| crystal | symmetry | system | method | remark | result | lab value |
|---|---|---|---|---|---|---|
| rhombohedral AlAsInSb | R3m, #160 | gallium-on-aluminum substitution (Ga_Al), 1 out of 7 | SevenNet-l3i5 (machine-learned potential) | - | substitution energy 0.1 eV | - |
| Sc2InGa4AlAs8 | Pm | - | HSE06 | - | E_mix (ref. In3Ga4AlAs8 and Sc3Ga4AlAs8, both Pm) 6.702 meV atom⁻¹ | - |
| (10-10) rhombohedral AgAlLa4Zn2 surface | R-3m, #166 | thickness t = 6.1 Å | mBEEF | - | D(E) averaged from about 0.2 eV below to about 0.2 eV above EF 0.884 states/eV per atom | - |
| monoclinic Se6Ti2Zr | C2/m, #12 | - | rVV10 | - | heat of formation -1.1 eV per atom | - |
| rhombohedral Ge4Pd2Pt | R-3m, #166 | - | PET-MAD-S 1.6 (machine-learned potential) | - | bulk modulus B 111 GPa | - |
| SrV3O8 | C2/m | (110) surface, 14.0 Å film | PBEsol | - | workfunction 4.6 eV | - |
| (001) orthorhombic La3PSe2 surface | Immm, #71 | thickness t = 19.2 Å | LDA | - | D(E) averaged from about 0.2 eV below to about 0.2 eV above EF 0.481 states/eV per atom | - |
| trigonal Br6Li2Ru | P-31m, #162 | - | rVV10 | - | D(E) averaged from about 0.2 eV below to about 0.2 eV above EF 0.581 states/eV per atom; spin polarisation of the electronic states near the Fermi level -98.46 %; Voigt–Reuss–Hill shear modulus 9.05 GPa; Young's modulus (Voigt–Reuss–Hill average) 23.58 GPa; single-crystal elastic constant C11 44.68 GPa; single-crystal elastic constant C12 14.62 GPa | - |
| rhombohedral AgFe5Ge2 | R3m, #160 | small pair separation | PBEsol | - | D(E) averaged from about 0.4 eV below to about 0.4 eV above EF 0.866 states/eV per atom; spin polarisation of the electronic states near the Fermi level -29.12 %; total spin magnetic moment of the cell 19.62 Bohr magnetons; maximum local spin moment 2.515 Bohr magnetons | - |
| (010) orthorhombic BiSc5Se4 surface | Immm, #71 | thickness t = 8.3 Å | r2SCAN+SOC | - | surface formation energy 0.4 J m-2 | - |
| Te2As2Se | - | sheet | r2SCAN | - | ionization potential 5.0 eV | - |
| Sc2Zn2O5 | P-3m1 | - | HSE06 | - | calculated minimum direct band gap 4.315 eV | - |
| tetragonal Au4GaSb2Sn | I4/mmm, #139 | - | SCAN+rVV10 | - | D(E) averaged from about 0.4 eV below to about 0.4 eV above EF 0.429 states/eV per atom | - |
| (010) monoclinic Mg3SSe2 surface | Cc, #9 | thickness t = 18.6 Å | MACE-MPA-0 (machine-learned potential) | - | surface formation energy 0.5 J m-2 | - |
| TaTeSe3 | Ama2 | - | r2SCAN | - | calculated density 7.305 g/cm³; average nearest-neighbor distance 2.675 Å; cell parameter a 6.543 Å; b-axis lattice constant 8.568 Å; c-axis lattice parameter 8.848 Å; average nearest-neighbor distance around Te (CN = 5) 2.932 Å | - |
| (100) tetragonal Be2P4SiSn surface | I-4, #82 | thickness t = 5.2 Å | r2SCAN | - | calculated minimum direct band gap 0.660 eV | - |
| Ti5Sb3 | I4/mcm | (101) surface, 9.6 Å film | MS-B86bl | - | D(E) averaged from about 0.2 eV below to about 0.2 eV above EF 0.930 states/eV per atom | - |
| ZrTa2Ir2Ga2 | R-3m | - | PBEsol | - | D(E) averaged from about 0.4 eV below to about 0.4 eV above EF 0.405 states/eV per atom | - |
| (001) monoclinic ScSe2 surface | C2/m, #12 | thickness t = 20.9 Å | BLYP | - | electron affinity 4.3 eV | - |
| V2WFe | Fm-3m | - | PBEsol | - | V/N 13 Å³/atom | - |
| monoclinic MgN4Sc2Ta | P2/m, #10 | neutral scandium monovacancy (V_Sc) (site 2 of 2), 32 atoms per supercell, pure elements as reference | r2SCAN-L | doubtful: it includes the strain energy of another functional's geometry | defect formation energy 4.9 eV | - |
| tetragonal AgCl5K4 | I4, #79 | - | HSE06 | - | cell parameter a 9.736 Å; c-axis lattice parameter 6.317 Å; calculated density 2.449 g/cm³; average nearest-neighbor distance 2.909 Å; separation of the closest pair of atoms 2.683 Å | - |
| V9W2 | C2/m | - | PET-OMat-S (machine-learned potential) | - | elastic Debye temperature θD 251.0 K | - |
| tetragonal BiIn9Sn2 | P4/mmm, #123 | neutral antisite tin on the indium sublattice (Sn_In) (site 1 of 4), 24 atoms per supercell | LDA | - | D(E) averaged from about 0.4 eV below to about 0.4 eV above EF 0.504 states/eV per atom | - |
| NbIr3 | P63/mmc | - | PBEsol | - | heat of formation -0.6 eV per atom | - |
| Ni3GeSi | P-6m2 | (11-20) surface, 7.6 Å film | r2SCAN | - | average nearest-neighbor distance 2.302 Å; slab thickness between the outermost nuclei 6.014 Å; separation of the closest pair of atoms 2.160 Å | - |
| ScIrO4 | P21/c | - | HSE06 | - | D(E) averaged from about 0.4 eV below to about 0.4 eV above EF 0.303 states/eV per atom | - |
| tetragonal IrO4Rb4 | I4/m, #87 | neutral oxygen interstitial (O_i), 36 atoms per supercell | TASK | not the ground state | total spin magnetic moment of the cell 12 Bohr magnetons; maximum local spin moment 1.749 Bohr magnetons | - |
| Zr4CoPd | P4/mcc | - | PET-OMat-S (machine-learned potential) | - | V/N 19 Å³/atom | - |
| MgSbSe2I | C2/m | (100) surface, 13.2 Å film | r2SCAN | - | surface formation energy 0.2 J m-2 | - |
| InAlN2 | Pm | P substituting for N (site 3 of 8), 1 in 16 | DD-PBE0 | - | calculated maximum gap around the Fermi energy 2.143 eV; calculated electronic gap between occupied and empty levels 2.143 eV | Al0.5In0.5N (alloy, wurtzite, P63mc): optical gap 2.56 eV (film, sputtered on sapphire, degenerate n-type 10^20-10^21 cm-3, Burstein-Moss shifted) |
| Al7As2Sb5 | Cm | neutral Al vacancy (site 7 of 7), 42-atom cell | PBEsol | doubtful | total spin magnetic moment of the cell 0.379 Bohr magnetons; maximum local spin moment 0.058 Bohr magnetons | - |